Experiment gives GaTa4Se8 (F-43m) a band gap of 0.2 eV (single crystal, pristine insulating state, approximate, scanning tunnelling microscopy).
Task: estimate the PBE result for lacunar spinel GaTa4Se8.
Answer: calculated band gap E_g 0.0 eV

Task: estimate the HSEsol result for LiCaGeSe3 [No. 162].
Answer: V/N 23 A^3/atom

Q: What does r2SCAN give for BeCr2S4 [No. 74]?
A: The crystallographic density D_x is 3.50 g/cm^3, the energy relative to the most stable decomposition products is 47 meV/atom and the cohesion energy is 4.28 eV atom⁻¹.

Task: estimate the PBEsol result for CrMnSi [No. 156] (remark: the magnetic order is undecided).
Answer: maximum local magnetic moment 0.36 μ_B, saturation magnetic polarisation J_s 0.13 T, magnitude of the spin polarisation of the Fermi-level density of states 7 % and lowest energy among non-FM spin configurations, referenced to FM 1 meV per magnetic atom

Task: estimate the HSE06, on r2SCAN+rVV10's cells result for Rb5S2Cl [No. 19].
Answer: HSE06 band gap pressure coefficient 176 meV per GPa and HSE06 band gap volume deformation potential -2.68 eV

Task: estimate the r2SCAN+U result for CuCrO4 [Cmcm] (metal: Li).
Answer: cathodic limit vs. Li 3.89 V and gravimetric lithium storage capacity in the initial reduction step 149 mAh/g

Task: estimate the r2SCAN result for Ca2BiO2(AsO4) [No. 36].
Answer: calculated band gap E_g 3.8 eV

Task: estimate the r2SCAN result for Lu2ReO5 [No. 87].
Answer: bulk modulus B 175 GPa

Q: What does PBEsol give for CaCoN [P42/mmc]?
A: The crystallographic density D_x is 4.38 g/cm^3 and the density of states at the Fermi level is 0.27 per eV per atom.

Q: What does r2SCAN+U give for copper(II) metavanadate [No. 98]?
A: The net magnetic moment μ is 0.1 μB/atom.

Q: What does r2SCAN give for HfCo2B2 [No. 70]?
A: The net magnetic moment μ is 0.0 μB/atom.

As measured, LiBr(H2O) (phase not stated) has a density of 2.51 g/cm³.
Q: What does r2SCAN+rVV10 give for LiBr·H2O [Cmcm]?
A: The crystallographic density D_x is 2.82 g/cm^3 and the cohesion energy is 3.50 eV atom⁻¹.